Calculated properties

a-InGaZnO (In:Ga:Zn = 2:1:3), O atom (bonded to 1 In, 1 Ga and 2 Zn; 3.94 Å from the defect) at interstitial H (charge +1; as a hydroxyl; nearest metals In at 2.4 Å, Zn at 2.4 Å, Zn at 2.5 Å, Zn at 2.6 Å and Zn at 2.7 Å)
functional: LAK on r2SCAN geometries
remark: such values missed their lab check; a learned potential made the glass
¹⁷O C_Q: 1.12 MHz

clean copper (110) surface, reaction SiH2Cl2 → SiH2Cl* + Cl* (dissociative adsorption), 1.08 nm² cell
functional: r2SCAN+rVV10
remark: not checked against measurements
E_ads before reaction (negative = bound): -1.37 eV
reaction energy at the most stable site found, from separated reactants to product: -2.17 eV

fluorinated (111) surface of cubic bixbyite In2O3, 3.4 F atoms/nm², ligand transfer F* + AlCl(CH3)2 → CH3* + AlFCl(CH3), which hands CH3 to a top In atom (originally bonded to 3 O and 3 F), 1.78 nm² cell
functional: rev-vdW-DF2//r2SCAN+rVV10
remark: r2SCAN+rVV10 missed its lab check on barriers; a higher saddle may lie on the way; the barrier may be largely the molecule's release from another site; the reagent may bind far more strongly at the surface's O
barrier height measured from the adsorbed state: 1.60 eV
maximum energy climb along the path through desorption, from any state to a later one: 2.58 eV

interstitial H near the HfSiO4/Si(001) interface, 0.1 Å into the Si from interface 2, the lower (001) face of Si against HfSiO4, bonded to 1 O at charge +1, bonded to 1 Si at charge -1
functional: hybrid DFT (HSE06)
remark: one site in one model; shallow levels aren't counted; its rebonding leaves an atom further out short of a bond
equilibrium charge state at EF = E_VBM of Si: 1 e
equilibrium defect charge for the Fermi level at EC of Si: -1 e

cyclo[CH2CH2CH2CH2CH2CH2CH2CH2] adsorbed on Al/Cu-terminated η2-CuAl(001) (axes b < c < a)
functional: detailed balance with unit sticking on optB88-vdW//rev-vdW-DF2
remark: the same calculation in rev-vdW-DF2 missed its lab check on binding energies
log10(k_des/s⁻¹) at 200 °C: 9.1
log10(k_des/s⁻¹) at 300 °C: 10.3
log10(k_des/s⁻¹) at 400 °C: 11.1

gaseous CH2BrI, name: bromoiodomethane
functional: binary-encounter-Bethe (BEB) theory on Hartree-Fock orbitals with an ωB97M-V threshold
remark: this method missed its lab check
maximum total electron ionization cross section σ_max: 11.7 Å²

A-La2O3, N_O-Si_La associate, charge +2, on the O site with 4 La at 2.37 to 2.45 Å, atom: Si with 3 O at 1.65 to 1.67 Å and 1 N at 1.77 Å, part of the defect
functional: r2SCAN ΔSCF
remark: such values missed their lab check; the frozen core may make Si's shifts 10 to 20% too large
Si 2p core-level shift with respect to Si_La in the +1 charge state: -0.15 eV
initial-state contribution to the Si 2p core-level shift relative to substitutional Si on the La site in charge state +1: 0.04 eV
final-state component of the Si 2p CLS (vs. Si_La with q = +1): -0.19 eV

chd adsorbed on Mo(110) precovered with 2.3 acac per nm², 1.75 nm² cell, acac: acetylacetonate, chd: 1,3-cyclohexadiene
functional: RPBE//rev-vdW-DF2
remark: the same calculation in rev-vdW-DF2 missed its lab check on clean surfaces; the layer has a lower arrangement that the search missed
Ead (negative = bound): 0.89 eV

α-Al2O3, Ga_Al-Va_O associate, in its lowest form at each charge
functional: DFT (r2SCAN)
remark: not checked against measurements
min eig(Pij), elastic dipole tensor, q = +2, EF − E_VBM = 0 (positive for expansion): 4.1 eV
intermediate principal value of the elastic dipole tensor (positive = expansive) for charge state +2, Fermi level at the VBM: 5.3 eV
largest elastic dipole eigenvalue at charge +2, Fermi energy at the valence-band maximum (positive if the lattice expands): 20.7 eV

gas-phase abstraction from RuF5 by GeH3 to form RuF4 and GeH3F
functional: ωB97M-V//ωB97X-D3(BJ)
remark: this method missed its lab check on transition metals' reaction enthalpies
298 K reaction enthalpy: -292.9 kJ mol⁻¹
ΔG_rxn (100 °C, 1 bar): -294.5 kJ mol⁻¹
ΔG_rxn (200 °C, 1 bar): -294.6 kJ mol⁻¹
ΔG_rxn (300 °C, 1 bar): -294.6 kJ mol⁻¹
ΔG_rxn (400 °C, 1 bar): -294.5 kJ mol⁻¹

gaseous GeFI3, name: fluorotriiodogermane
functional: G0W0@ωB97X-D3(BJ)//ωB97X-D3(BJ)
BE of occupied level 7 (levels counted from the highest, degeneracies grouped): 15.2 eV
BE of occupied level 8 (levels counted from the highest, degeneracies grouped): 18.0 eV

HfZrO4 [Pc, no. 7], La_Hf-Ta_Hf associate, polar orthorhombic phase, Hf and Zr in alternate (001) planes, charge -1, spin 1/2, about C1 symmetry, nucleus: Zr with 7 O at 2.04 to 2.26 Å, 3.45 Å from the atom with the most spin
functional: hybrid DFT (HSE06)
spin-up minus spin-down electron count in the atom's Voronoi cell: 0.010 electrons
s-orbital spin population in the atom's PAW sphere: 0.002 electrons
d contribution to the site's PAW-sphere spin magnetisation: 0.008 electrons

diamond-cubic Ge [Fd-3m], Bi on Ge's site next to interstitial O, net spin 1 μB at charge 0 and 0 μB at charge -1
functional: HISS
remark: one charge is never the lowest (negative U); the pair isn't bound at some charges; such values missed their lab check
vertical electron photoionization energy of the defect in charge state -1: 0.75 eV
classical (Franck-Condon) emission energy for radiative hole capture at charge -1: 0.31 eV

pristine aluminum (111) substrate, F atom (in F5W; bonded to W, and to Al of the surface; one of 3 alike) of the adsorbed product of the step WF6 → WF5* + F*, coverage 0.91 per nm²
functional: r2SCAN+rVV10
remark: the product may have lower forms
F-W bond distance: 2.06 Å
F–Al bond length to the surface: 1.86 Å
vertical distance above the highest heavy atom of the adsorbate-free surface: 2.2 Å

3C-GaP, Si_P, charge 0, spin 1/2, about Cs symmetry, nucleus: Ga with 1 Si at 2.36 Å and 3 P at 2.36 to 2.38 Å, 2.36 Å from the atom with the most spin
functional: DD-PBE0 on HSE06 geometries
remark: probably depends on the cell's size; sensitive to the k-mesh
spin-up minus spin-down electron count in the atom's Voronoi cell: 0.001 electrons

reaction Ta(N(CH3)2)5(NH3)* → Ta(HN(CH3)2)(N(CH3)2)4(NH2)* on N-terminated ε-TaN(10-11)
functional: optB88-vdW//rev-vdW-DF2
remark: this method puts whole depositions too far uphill
reaction energy relative to isolated adsorbed species, without coadsorbate interactions: -1.04 eV